Computed values

According to the study of a defect (r2SCAN, against HSE06's band edges), interstitial Mg in Ca3MoO6 in R-3 has an energy of formation of the defect with the Fermi energy at the gap centre, in the growth limit that favours it of -0.78 eV and a midgap interstitial formation energy E$_{form}$ relative to the elemental phase of -3.45 eV.